First-principles data

NiGeF6 (P-31c, #163), temp. 300 K
functional: r²SCAN+U
lattice thermal conductivity κL: 8.9 W m⁻¹ K⁻¹
isotopically pure lattice thermal conductivity: 9.0 W m⁻¹ K⁻¹
lattice thermal conductivity of a polycrystal with 100 nm grains: 6.0 W m⁻¹ K⁻¹
lattice contribution to the thermal diffusivity: 3.0 mm²/s
CV: 2.97 MJ/(m³ K)
heat-capacity-weighted phonon–phonon linewidth in per cent of frequency: 1.8

Sb2Se2S (R3m)
functional: r²SCAN+rVV10 and r²SCAN
wavenumber of the most intense infrared band: 67 cm-1
integrated intensity of the strongest infrared absorption band: 3372 km/mol
sum of infrared (IR) band intensities: 5040 km/mol
largest ωLO among the polar modes: 260 cm-1